DFT results

Formula	Space group	Case	Method	Remark	Result	measured
LaThCo4B4	F222	-	r2SCAN	-	magnetic moment 0.00 Bohr magnetons per atom	-
rhombohedral TaPtTe3	No. 166	-	r2SCAN+rVV10	-	magnetic moment 0.00 Bohr magnetons per atom	-
rhombohedral Fe3VO7	No. 146	-	r2SCAN+U	-	magnetic moment 0.00 Bohr magnetons per atom	-
cubic SrRu4O12	No. 204	-	r2SCAN	the magnetic order is undecided	maximum on-site magnetic moment 0.95 μB; magnetization 0.23 T; unsigned degree of spin polarisation at EF 98 %; energy by which FM order is favored over the best competing order -64 meV per magnetic atom	-
trigonal CaGe2Bi2	No. 147	-	r2SCAN	-	magnetic moment 0.00 Bohr magnetons per atom	-
triclinic Mg6ZnFe17O31N	No. 1	-	r2SCAN	-	maximum on-site magnetic moment 3.92 μB; magnetization 1.08 T; energy by which FM order is favored over the best competing order -188 meV per magnetic atom	-
Ga8O5(BO4)(BO3)3	Cm	-	the RPA on the volume (on r2SCAN's orbitals)	-	RPA equilibrium volume 11.34 Å³ per atom	-
wurtzite MgSe	No. 186	NM calculation	r2SCAN+rVV10	-	computed minimum direct energy gap 3.33 eV	MgSe (zincblende, F-43m): band gap = 4.0 eV
BaYFe4Si4	P4/mmm	-	r2SCAN	-	ΔHf -0.37 eV/atom	-
rhombohedral La3InO6	No. 148	-	HSE06	-	computed band-gap energy 4.97 eV	-
tetragonal Nb3MnC	No. 129	-	r2SCAN	the magnetic order is undecided	magnetic moment 0.07 Bohr magnetons per atom	-
cubic V3Ni2Si	No. 227	NM calculation	r2SCAN	-	ΔHf -0.31 eV/atom	-
triclinic Lu2RuO6	No. 2	-	HSE06	-	ΔHf -2.36 eV/atom	-
tetragonal BeMn8SiB10O24Te2	No. 81	transition: Néel	r2SCAN+U fit to orders	-	T_N^MF (total-energy mapping) 62 K; Weiss constant from a fit to ordered spin states -107 K; magnon bandwidth W from a fit to the energies of magnetic configurations 8 meV; magnon speed from a fit to the energies of magnetic configurations 1.8 km/s	-
rhombohedral Al3CrO6	No. 146	-	r2SCAN+U	-	maximum on-site magnetic moment 2.42 μB; magnetization 0.00 T; energy by which FM order is favored over the best competing order -2 meV per magnetic atom	-
L10 NiCu	P4/mmm	-	r2SCAN	-	ρ_calc 9.32 g/cm^3; energy above the convex hull of competing phases 80 meV per atom; cohesive energy of the solid 4.19 eV/atom; electronic DOS g(EF) 0.92 per eV per atom	-
rhombohedral Fe6WO12	No. 148	-	r2SCAN	-	mean atomic volume 10.2 Å³ per atom	-
SnNbSe4	P-1	-	r2SCAN+rVV10	-	mean atomic volume 25.0 Å³ per atom	-
trigonal HfGe4Bi5	No. 164	-	r2SCAN+rVV10	-	computed band-gap energy 0.00 eV	-
KCuFe2Se4·H2O	P41	-	r2SCAN	-	ρ_calc 3.93 g/cm^3; energy above the convex hull of competing phases 28 meV per atom; cohesive energy of the solid 3.61 eV/atom	-
rhombohedral Sb2Te3	No. 166	-	PBEsol	-	bulk modulus B 37 GPa	bulk modulus = 44.8 GPa (single crystal)
hexagonal CoNi6	No. 187	double counting: fixed, bands: r2scan, kelvin: 600	r2SCAN+DMFT at 600 K with a fixed double counting	-	minimum of the magnetic-ion character at the VBM and at the CBM (DMFT, 0 if gapless or if the gap is set by a wide band) 0.00 %; mean long-time local moment on cobalt in dynamical mean-field theory 1.46 μB	-
Mg3O2S	C2/m	-	r2SCAN+rVV10	-	ΔHf -2.51 eV/atom	-
orthorhombic Ti5B9C	No. 38	-	r2SCAN	-	ρ_calc 4.60 g/cm^3; energy above the convex hull of competing phases 62 meV per atom; cohesive energy of the solid 6.79 eV/atom; electronic DOS g(EF) 0.21 per eV per atom	-